Computed values

Calculations on the (11-20) surface of Nb3Se4 (space group P63/m) (ending in half a plane of Se over Nb) with DFT (r2SCAN) yield an outward relaxation of surface Se atoms relative to the slab center of 0.12 Å.

Calculations on InSCl (space group P21/c) with r2SCAN+rVV10 yield a formation energy relative to the convex hull of 0.0 meV atom⁻¹, an atomization energy per atom of 3.43 eV atom⁻¹ and a calculated density of 4.12 g/cm^3.

With DFT (r2SCAN), we obtain for the (0001) surface of Nb4GaC3 (space group P63/mmc) (ending in Ga over Nb and, on the other side, ending in Nb over C) a mean surface energy γ of 2.34 J m⁻² and a tensile surface stress averaged over both faces and all in-plane directions of 2.0 N/m.

With DFT (r2SCAN), we obtain for AlAu₃Ga₄La₂ (100) (space group P4̄m2, #115) (LaAuGa₂Al termination above LaAu₂Ga₂) a work function of 4.04 eV.

With hybrid DFT (HSE06), we obtain for a native N interstitial in AlCa₃N₃ (space group P2₁/c, #14) (remark: further charges may be stable) a (-/3-) CTL above the VBM of 3.00 eV and a (-/3-) CTL below the CBM of 0.64 eV.

With DFT (r2SCAN), we obtain for the (011) surface of Nb7B4C4 (space group Immm) (ending in B over B and Nb) a surface energy γ of 3.40 J m⁻².

Calculations on BaCuScSe₃ (011) (space group Cmcm, #63) (Cu termination above 2 Se) with DFT (r2SCAN) yield an outward relaxation of surface Cu atoms relative to the slab center of -0.43 Å.

Calculations on a native S interstitial in Pt₂S₆Sn (space group C2/m, #12) (in the growth that favours it most) with r2SCAN+rVV10 with HSE06 band edges (remark: further charges may be stable) yield an E_form at the VBM (q = 0) of 1.26 eV, an E_form at the VBM (q = -1) of 3.83 eV and an E_form at the VBM (q = -2) of 5.33 eV.